First-principles data

| Formula | Space group | System | Theory | Shift of the outer S atoms toward the vacuum, relative to the slab midplane [angstrom] | Shift of the outer Ge atoms toward the vacuum, relative to the slab midplane [angstrom] |
|---|---|---|---|---|---|
| Ge4Se3S | Pmn21 | (110) surface, ending in GeS over GeSe | DFT (r2SCAN) | -0.15 | -0.04 |